DFT results

Ca3Ag2Zn in Cmmm by hybrid DFT (HSE06) -> calculated band gap 0.00 eV
BaCuSn3 in I4mm by DFT-PBEsol -> density of states within about 0.2 eV of the Fermi level 0.270 states/eV per atom, shear modulus (Hill average) 25.63 GPa, Young's modulus (Hill average) 66.65 GPa, elastic constant C11 80.37 GPa, elastic constant C12 52.36 GPa, elastic constant C13 36.07 GPa
InGa2AlAs4 in Amm2 by DD-r²SCANH -> calculated smallest direct gap 1.264 eV
RuRhZnSn in F-43m by RPA@r²SCAN -> formation energy -0.39 eV per atom
HfScPdAu3 in Imm2 by DFT (r2SCAN) -> formation energy -0.83 eV per atom
ScInAl2N4 in P-4m2, +1.6% biaxial strain parallel to (001) by DFT (r2SCAN) -> lattice constant a 3.334 Å, lattice constant c 9.165 Å, density 4.398 g/cm³, mean distance to the nearest neighbour 1.979 Å, shortest distance from In to its first shell of neighbours 2.149 Å, longest distance from In to its first shell of neighbours 2.149 Å
caesium dichlorobromide in P63/mmc by DFT-PBEsol -> volume 49.2 Å³ per atom
Ta2WSi6 in C222 by r²SCAN-L -> density of states within about 0.2 eV of the Fermi level 0.266 states/eV per atom